crystal	symmetry	system	method	remark	result
gaseous HfCl2(NH2)	-	name: amidodichlorohafnium	ωB97X-D3(BJ)	-	Hirshfeld charge on the Hf atom 0.58 e; Hirshfeld charge on each Cl atom -0.22 e; Hirshfeld charge on the amido ligand -0.13 e; Hirshfeld spin population on the Hf atom 0.95; Hirshfeld spin population on each Cl atom 0.02; Hirshfeld spin population on the amido ligand 0.01
single Ta adatom on the Ir(111) surface	-	-	transition-state theory on r2SCAN+rVV10	this method missed its lab check on barriers	rate per path of hopping in the easiest direction (25 °C) 400 s⁻¹; rate per path of hopping in the easiest direction (100 °C) 37000 s⁻¹; rate per path of hopping in the easiest direction (250 °C) 6.6e+06 s⁻¹; rate per path of hopping in the easiest direction (400 °C) 1.2e+08 s⁻¹
Σ3 [1-10] (110)_1/(114)_2 asymmetric tilt boundary in a bcc Ta bicrystal	-	-	r²SCAN	may depend on the cell's size	radius of the largest interstitial hole, to the nearest nucleus 2.13 Å
cleavage of the Ir(CO)3–H bond in gas-phase IrH(CO)3	-	-	PBE0-D3(BJ)//ωB97X-D3(BJ)	not checked against measurements	bond dissociation energy at 0 K 3.24 eV
InGaZnO4 in a low-density amorphous state at 5.24 g/cm³	-	Zn atom (bonded to 4 O; 3.61 Å from the defect) at interstitial H (charge +1; as a hydroxyl; nearest metals Zn at 2.4 Å, In at 2.6 Å, In at 2.9 Å, In at 3.1 Å and Ga at 3.2 Å)	LAK on r2SCAN geometries	such values missed their lab check; a learned potential made the glass	quadrupole coupling C_Q of ⁶⁷Zn -12.2 MHz
an O vacancy holding one H in amorphous In-Ga oxide (In:Ga = 1:2)	-	-	HSE06 (relaxed in HSE06)	a learned potential made the glass; not checked against measurements	standard deviation over sites of the lowest single-hop barrier (charge +1, H moves among the metals) 0.74 eV; standard deviation over sites of the lowest single-hop barrier (charge +1, from H on metal to a hydroxyl) 0.23 eV
formation of MoF5* and HF* from MoF6* and H* on the (001) facet of β-Mo2N terminated by both molybdenum and nitrogen	-	-	r2SCAN+rVV10//rev-vdW-DF2	the same calculation in rev-vdW-DF2 missed its lab check; may include the slab's own magnetism; the saddle has no imaginary mode on a rigid slab; a lower path, on which other bonds change too, may exist	activation barrier from the separately adsorbed reactants 1.42 eV
a free-standing (111) film of 5 cation layers cut from monoclinic (P21/c) Hf0.5Zr0.5O2	-	Hf and Zr in alternate planes, with 2 H2O taken up on each face per 49 Å² cell	r2SCAN+rVV10	not checked against measurements; sensitive to the arrangement of H; the k-mesh can miss a band edge	electron affinity (from the bulk band edge, face with the higher vacuum level) 2.61 eV; electron affinity (from the bulk band edge, face with the lower vacuum level) 2.57 eV
cubic indium sesquioxide	-	H_i–F_i pair, charge +1, spin 1/2, about C1 symmetry, nucleus: In with 6 O at 2.10 to 2.22 Å, 2.22 Å from the atom with the most spin	HSE06	the defect's images may have set the spin's place	quadrupole coupling eQVzz/h of ¹¹⁵In -135 MHz; field-gradient asymmetry η 0.21; net spin on the atom (in its Voronoi cell) -0.002 electrons; net s spin on the atom (in its PAW sphere) -0.009 electrons; net p spin on the atom (in its PAW sphere) -0.003 electrons; net d spin on the atom (in its PAW sphere) 0.010 electrons
aqueous cleavage of the Hf-O bond of Hf(OH)3-OZr(OH)3 (a cluster model of doped or mixed HfO2) by F⁻	-	with 3 more explicit water molecules and 1 mol dm⁻³ etchant, entering group attaches to the metal first, not the most favourable route found	r2SCAN-D4/SMD//B3LYP-D4	this method missed its lab check; the metal has fewer neighbors than in many solids, so may react far more easily than its film; the metal may hold too few waters; ωB97M-V's barriers on metals are below measured ones; forms with a further bridge, which can be much lower, were left out	Gibbs energy barrier at 25 °C (largest rise from the reactants or any minimum reached first) 56.9 kJ/mol
amorphous oxide with a metal composition of In:Ga:Zn = 3:1:2	-	O atom (of a hydroxyl; neighbours In at 2.11 Å (which has 5 O), In at 2.14 Å (6 O); H at 0.988 Å; 0.99 Å from the defect) at interstitial H (charge +1; as a hydroxyl; nearest metals In at 2.4 Å, In at 2.6 Å, In at 2.8 Å, In at 2.9 Å and In at 3.4 Å)	r2SCAN with half a core hole	such values missed their lab check; a learned potential made the glass	shift of the onset of the O K-edge absorption (relative to the same atom without the defect) 1.85 eV; shift of the centroid of the O K-edge absorption (relative to the same atom without the defect) 1.71 eV
adatom on Rh(111)	-	reaction Rh* + 2 HCl(g) + 2 PMe3(g) → RhCl2(PMe3)2(g) + H2(g) at the added Rh atom (originally bonded to 3 Rh), 1.55 nm² supercell	r2SCAN+rVV10	not checked against measurements; r2SCAN+rVV10's magnetism here may be an artefact	overall reaction energy per atom removed -3.35 eV
bare Ge(100) p(2×2) surface with tilted dimers	-	surface Ge atom (bonded to 3 Ge, and to F of the adsorbate; 0.5 Å below the adsorbate-free surface's top heavy atom; one of 2 alike) beside reacted F2 (split into 2 × F (on Ge)), coverage 0.78 × 10¹⁴ cm⁻²	r2SCAN+rVV10	other products may be lower	shortest bond length Ge-Ge 2.46 Å; longest bond length Ge-Ge 2.53 Å; bond length Ge-F (to the adsorbate) 1.76 Å
the gas-phase dissociative ionization e⁻ + SrF → Sr⁺ + F + 2 e⁻	-	-	B2GP-PLYP-D3(BJ)//ωB97X-D3(BJ)	not checked against measurements	thermochemical threshold energy at 0 K 11.13 eV
wurtzite AlN with 16.7% Gd on the cation sublattice	-	(0001) growth plane, +3% biaxial strain, disorder represented by a single quasi-random Al40Gd8N48 supercell	r2SCAN+rVV10	-	density 4.363 g/cm³; effective polar phonon frequency (perpendicular to c) 548 cm-1; effective polar phonon frequency (along c) 490 cm-1
cubic SrTiO3	Pm-3m	Ru on Ti's site	DD-RSH-CAM	-	lowest stable charge -2 e
otherwise H-covered Si(001)-2×1	-	reaction Ge2H6(g) → Ge2H5* + H* (dissociative adsorption) at the two atoms of one dimer (bare Ge and bare Ge), 2.36 nm² cell	ωB97M-V//r2SCAN+rVV10	r2SCAN+rVV10 missed its lab check on barriers	activation barrier (from the adsorbed state) 0.73 eV; transition-state energy (relative to the separated reactants) 0.10 eV; reverse barrier 2.39 eV; overall barrier (largest rise from any state to a later one) 0.73 eV
CH2NHCHC/Ni(111)	-	-	rev-vdW-DF2	-	shortest bond from adsorbate C to surface Ni 1.84 Å; C-C bond length within the adsorbate 1.40 Å; longest C-H bond length within the adsorbate 1.10 Å; longest C-N bond length within the adsorbate 1.43 Å; N-H bond length within the adsorbate 1.02 Å
bare W(110)	-	reaction Ru(tmm)(CO)3 → C7H5O3Ru* + H* (by C-H scission; Ru(tmm)(CO)3 = tricarbonyl(trimethylenemethane)ruthenium) at a full inhibitor layer of butylphosphonic acid (bound by BuPO3H2 → PC4H10O3* + ½ H2; 5.4 per nm²), less one molecule per cell,, 1.48 nm² cell	rev-vdW-DF2//r2SCAN+rVV10	not checked against measurements; an unconfirmed saddle; the reference layer relaxed to a lower form	transition-state energy (relative to the separated reactants) 1.82 eV; activation barrier (from the adsorbed state) 2.17 eV; shift of the transition-state energy by the inhibitor (inhibited less uninhibited surface, each at its best site) 6.82 eV
tetragonal molybdenum disilicide	-	point defect Ru_Mo	r²SCAN	not checked against measurements	lowest principal value of the elastic dipole (positive if it expands the crystal) -6.5 eV; middle principal value of the elastic dipole (positive if it expands the crystal) -1.2 eV; highest principal value of the elastic dipole (positive if it expands the crystal) -1.2 eV
gaseous Si(iBu)F	-	name: fluoro(isobutyl)silicon	ωB97M-V//ωB97X-D3(BJ)	not checked against measurements	adiabatic electron affinity 0.35 eV
CH3C(CH2)C(CH2)CH2* → CH2C(CH2)C(CH2)CH2* + H* on the Al-terminated RuAl(100) surface	-	-	rev-vdW-DF2	this method missed its lab check; the barrier may be too low, as DFT didn't follow the whole path	activation barrier from the adsorbed reactant 1.00 eV
gas-phase reaction TaCl(NMe2)4 → TaCl(NMe2)3 + NMe2	-	-	a collision-limit estimate on r2SCAN-D4//PBE0-D3(BJ)	not checked against measurements	log10 of an upper bound on the high-pressure rate constant in s⁻¹ (200 °C) -10.5; log10 of an upper bound on the high-pressure rate constant in s⁻¹ (300 °C) -5.2; log10 of an upper bound on the high-pressure rate constant in s⁻¹ (400 °C) -1.5
180° domain wall on the (11-20) plane in wurtzite GaN	-	inversion domain boundary of armchair type, +1% equibiaxial strain ⊥ c	r2SCAN+rVV10	this method missed its lab check	expansion across the wall 6 pm